DFT results

Formula  System  Method  Remark  Result
3.12 cat.% La + 3.12 cat.% Ga co-doped tetragonal ZrO2 (P42/nmc) with compensating O vacancies on 1.56% of O sites  stress-free, one quasi-random Zr30LaGaO63 cell  r2SCAN  the same calculation in r2SCAN+rVV10 missed its lab check  mean static dielectric constant at fixed strain 48.2; smallest principal static relative permittivity, strain-clamped 20.3; ε_2^S (static, ε_1^S ≤ ε_2^S ≤ ε_3^S, principal values) 53.8; largest principal static dielectric constant at fixed strain 70.6
polar orthorhombic ZrO2 (space group 29) with cation-site Mg at 3.12% and compensating O vacancies on 1.56% of the O sublattice  (111) film at +2% biaxial strain, one quasi-random Zr31MgO63 cell  LDA  not checked against measurements  mean static dielectric constant at fixed strain 28.3; static dielectric constant perpendicular to the film plane at constant strain 29.5; mean optical dielectric constant 5.40; static dielectric constant along the long a axis at fixed strain 22.5; ε_22^S (static) 30.3; static dielectric tensor component ε_33 at fixed strain, with 3 along the polar axis c 32.0
anatase-type TiO2  (112) film at -0.5% biaxial strain, space group C2/c, the ideal anatase cell's axes a ≤ b, single domain at 0 K and fixed strain  PBEsol  the same calculation in r2SCAN+rVV10 missed its lab check  orientationally averaged static dielectric constant 50.9; static dielectric constant perpendicular to the film 56.1; static ε_r (E ∥ a) 61.7; static permittivity ε_b 61.7; static permittivity parallel to the c axis 29.2
In/F co-doped SrTiO3 perovskite (1 In replacing Ti and 1 F replacing O per 4 f.u.)  lowest arrangement found, stress-free, space group P1, pseudocubic axes a ≤ b ≤ c, single domain at 0 K and fixed strain  PBEsol  the same calculation in r2SCAN+rVV10 missed its lab check; the cell is polar, so this may be a frozen ferroelectric's response; omits the quantum motion that keeps real SrTiO3 non-polar  orientationally averaged static dielectric constant 62.5; static ε_r (E ∥ a) 105; static permittivity ε_b 39.2; static permittivity parallel to the c axis 43.7
polar orthorhombic ZrO2 (space group Pca2₁)  (011) film at -1% biaxial strain  PBEsol  not checked against measurements  mean static dielectric constant at fixed strain 25.6; static dielectric constant perpendicular to the film plane at constant strain 27.6; mean optical dielectric constant 5.53; static dielectric constant along the long a axis at fixed strain 21.9; ε_22^S (static) 28.2; static dielectric tensor component ε_33 at fixed strain, with 3 along the polar axis c 26.7
polar orthorhombic (space group No. 29) ZrO2 co-substituted with Gd (12.5% of cation sites) and Ge (6.25% of cation sites) plus compensating O-site vacancies (3.12% of O sites)  stress-free, one quasi-random Zr26Gd4Ge2O62 cell  LDA  the polar phase is strongly distorted  mean static dielectric constant at fixed strain 29.6; static dielectric constant along the long a axis at fixed strain 21.7; ε_22^S (static) 27.6; static dielectric tensor component ε_33 at fixed strain, with 3 along the polar axis c 39.5
superlattice of alternating (110) layers of rock-salt MgO and BeO  1 and 1 cation planes in turn, stress-free, space group P21, pseudocubic axes a ≤ b, single domain at 0 K and fixed strain  LDA  not checked against measurements; the rock-salt cell is probably only metastable; r2SCAN+rVV10 misses the rise in permittivity seen in real (Be,Mg)O films  orientationally averaged static dielectric constant 7.69; zero-frequency relative permittivity along the layer normal 7.73; static ε_r (E ∥ a) 7.28; static permittivity ε_b 8.21; static permittivity parallel to the c axis 7.60
polar orthorhombic HfO2 (space group 29) with cation-site Ca at 3.12% and compensating O vacancies on 1.56% of the O sublattice  (001) film at -2% biaxial strain, one quasi-random Hf31CaO63 cell  r²SCAN+rVV10  not checked against measurements  mean static dielectric constant at fixed strain 19.5; static dielectric constant perpendicular to the film plane at constant strain 21.0; mean optical dielectric constant 4.69; static dielectric constant along the long a axis at fixed strain 17.4; ε_22^S (static) 20.1; static dielectric tensor component ε_33 at fixed strain, with 3 along the polar axis c 21.0
defective monoclinic Hf0.5Zr0.5O2 (P21/c) containing non-charge-compensated O vacancies, 3.12% of O sites  stress-free, one quasi-random Hf16Zr16O62 cell  r²SCAN+rVV10  not checked against measurements  mean static dielectric constant at fixed strain 18.8; mean optical dielectric constant 5.16; smallest principal static relative permittivity, strain-clamped 15.4; ε_2^S (static, ε_1^S ≤ ε_2^S ≤ ε_3^S, principal values) 19.4; largest principal static dielectric constant at fixed strain 21.5
P21/c-HfO2  clamped to the polar phase's (101) plane at 0% biaxial strain, in its own lowest orientation  LDA  not checked against measurements; the monoclinic phase is strongly distorted; linear only in small fields; functionals disagree widely  mean static dielectric constant at fixed strain 69.4; static permittivity normal to the film (at fixed strain, with its long axis at about 45° to the film's normal, its twofold axis in the film's plane and the normal within its acute angle) 48.8; smallest principal static relative permittivity, strain-clamped 16.0; ε_2^S (static, ε_1^S ≤ ε_2^S ≤ ε_3^S, principal values) 28.2; largest principal static dielectric constant at fixed strain 163.9
polar orthorhombic HfO2 (space group 29) with cation-site Gd at 12.5% and compensating O vacancies on 3.12% of the O sublattice  (001) film at 0% biaxial strain, one quasi-random Hf28Gd4O62 cell  LDA  not checked against measurements  mean static dielectric constant at fixed strain 22.4; static dielectric constant perpendicular to the film plane at constant strain 24.4; mean optical dielectric constant 5.03; static dielectric constant along the long a axis at fixed strain 19.8; ε_22^S (static) 23.1; static dielectric tensor component ε_33 at fixed strain, with 3 along the polar axis c 24.4
strontium-doped tetragonal Hf0.5Zr0.5O2 (space group P42/nmc) with Sr on 6.25% of its cation sites and compensating vacancies on 3.12% of its O sites  stress-free, one quasi-random Hf15Zr15Sr2O62 cell  PBEsol  the same calculation in r2SCAN+rVV10 missed its lab check; the tetragonal cell is distorted, and is tetragonal only on average  mean static dielectric constant at fixed strain 33.9; smallest principal static relative permittivity, strain-clamped 28.5; ε_2^S (static, ε_1^S ≤ ε_2^S ≤ ε_3^S, principal values) 33.4; largest principal static dielectric constant at fixed strain 39.7
Ruddlesden-Popper phase Sr2TiO4 with 4 Pb substituted for Sr in a cell of 4 formula units  lowest arrangement found, stress-free, space group P21/m, the ideal Ruddlesden-Popper cell's axes a ≤ b, single domain at 0 K and fixed strain  LDA  the same calculation in r2SCAN+rVV10 missed its lab check  orientationally averaged static dielectric constant 36.2; static ε_r (E ∥ a) 57.0; static permittivity ε_b 26.2; static permittivity parallel to the c axis 25.5
monoclinic (P21/c) Hf0.5Zr0.5O2 with La on 3.12% of the cation sites and F on 1.56% of the anion sites  stress-free, one quasi-random Zr16Hf15LaO63F cell  LDA  -  mean static dielectric constant at fixed strain 18.7; smallest principal static relative permittivity, strain-clamped 15.3; ε_2^S (static, ε_1^S ≤ ε_2^S ≤ ε_3^S, principal values) 19.5; largest principal static dielectric constant at fixed strain 21.2
Sr-substituted m-phase ZrO2 (P21/c) with a Sr cation fraction of 6.25% and a compensating O-vacancy fraction of 3.12%  clamped to the polar phase's (001) plane at -2% biaxial strain, in its own lowest orientation, one quasi-random Zr30Sr2O62 cell  r2SCAN  not checked against measurements  mean static dielectric constant at fixed strain 20.2; out-of-plane static permittivity at fixed strain, long axis along the film normal and twofold axis in plane 17.3; mean optical dielectric constant 4.75; smallest principal static relative permittivity, strain-clamped 17.3; ε_2^S (static, ε_1^S ≤ ε_2^S ≤ ε_3^S, principal values) 20.6; largest principal static dielectric constant at fixed strain 22.7
rutile TiO2 with 1 Ti replaced by Al and 1 interstitial hydrogen in a supercell of 8 formula units  lowest arrangement found, (110) film at 0% biaxial strain, space group P1, the ideal rutile cell's axes a ≤ b, single domain at 0 K and fixed strain  LDA  the same calculation in r2SCAN+rVV10 missed its lab check; the cell is polar, so this may be a frozen ferroelectric's response; undoped rutile TiO2 comes out much too soft  orientationally averaged static dielectric constant 118; static dielectric constant perpendicular to the film 155; static ε_r (E ∥ a) 100; static permittivity ε_b 131; static permittivity parallel to the c axis 123
Ni-substituted m-phase ZrO2 (P21/c) with a Ni cation fraction of 3.12% and a compensating O-vacancy fraction of 1.56%  stress-free, one quasi-random Zr31NiO63 cell  HSE06  -  mean static dielectric constant at fixed strain 19.0; smallest principal static relative permittivity, strain-clamped 16.3; ε_2^S (static, ε_1^S ≤ ε_2^S ≤ ε_3^S, principal values) 19.7; largest principal static dielectric constant at fixed strain 21.0
Ca-substituted m-phase Hf0.5Zr0.5O2 (P21/c) with a Ca cation fraction of 3.12% and a compensating O-vacancy fraction of 1.56%  clamped to the polar phase's (111) plane at +3% biaxial strain, in its own lowest orientation, one quasi-random Zr16Hf15CaO63 cell  r2SCAN  not checked against measurements  mean static dielectric constant at fixed strain 20.1; strain-clamped static relative permittivity normal to the film, long axis at about 55° and twofold axis at about 55° to the normal, which lies in the obtuse angle 20.6; mean optical dielectric constant 4.76; smallest principal static relative permittivity, strain-clamped 16.4; ε_2^S (static, ε_1^S ≤ ε_2^S ≤ ε_3^S, principal values) 21.1; largest principal static dielectric constant at fixed strain 22.8
polar orthorhombic ZrO2 (space group 29) with cation-site Gd at 18.8% and compensating O vacancies on 4.69% of the O sublattice  stress-free, one quasi-random Zr26Gd6O61 cell  LDA  the polar phase is strongly distorted; a more distorted form of the stress-free polar phase is lower  mean static dielectric constant at fixed strain 32.6; static dielectric constant along the long a axis at fixed strain 23.9; ε_22^S (static) 27.5; static dielectric tensor component ε_33 at fixed strain, with 3 along the polar axis c 46.3
tetragonal (P42/nmc) ZrO2 with Ba on 3.12% of the cation sites and compensating vacancies on 1.56% of the O sites  stress-free, one quasi-random Zr31BaO63 cell  PBEsol  the same calculation in r2SCAN+rVV10 missed its lab check; the cell is held, and may deform if free; linear only in small fields; functionals disagree widely  mean static dielectric constant at fixed strain 138.9; smallest principal static relative permittivity, strain-clamped 23.2; ε_2^S (static, ε_1^S ≤ ε_2^S ≤ ε_3^S, principal values) 118.9; largest principal static dielectric constant at fixed strain 274.5
TiO2 in its rutile form  (111) film strained 50% of the way to the lattice of WO2, space group C2/c, the ideal rutile cell's axes a ≤ b, single domain at 0 K and fixed strain  LDA  the same calculation in r2SCAN+rVV10 missed its lab check; undoped rutile TiO2 comes out much too soft  orientationally averaged static dielectric constant 146; static dielectric constant perpendicular to the film 162; static ε_r (E ∥ a) 96.6; static permittivity ε_b 96.6; static permittivity parallel to the c axis 243
12.5 cat.% La + 6.25 cat.% Si co-doped tetragonal ZrO2 (P42/nmc) with compensating O vacancies on 3.12% of O sites  stress-free, one quasi-random Zr26La4Si2O62 cell  PBEsol  the same calculation in r2SCAN+rVV10 missed its lab check; the tetragonal cell is distorted, and is tetragonal only on average  mean static dielectric constant at fixed strain 28.3; smallest principal static relative permittivity, strain-clamped 26.4; ε_2^S (static, ε_1^S ≤ ε_2^S ≤ ε_3^S, principal values) 27.5; largest principal static dielectric constant at fixed strain 31.0
4-formula-unit SrTiO3 perovskite supercell with 1 Hf substituted for Ti  (111) film at +2% biaxial strain, space group P1, pseudocubic axes a ≤ b ≤ c, single domain at 0 K and fixed strain  r²SCAN+rVV10 with PBEsol's Born charges and ε∞  this method missed its lab check; for one orientation of the dopants; the cell is polar, so this may be a frozen ferroelectric's response; omits the quantum motion that keeps real SrTiO3 non-polar  orientationally averaged static dielectric constant 61.2; static dielectric constant perpendicular to the film 64.2; static ε_r (E ∥ a) 69.1; static permittivity ε_b 70.0; static permittivity parallel to the c axis 44.6
perovskite SrHfO3  (110) film at +2% biaxial strain, space group Pnma, pseudocubic axes a ≤ b, single domain at 0 K and fixed strain  r²SCAN+rVV10 with PBEsol's Born charges and ε∞  not checked against measurements  orientationally averaged static dielectric constant 31.8; static dielectric constant perpendicular to the film 26.6; static ε_r (E ∥ a) 28.9; static permittivity ε_b 28.9; static permittivity parallel to the c axis 37.8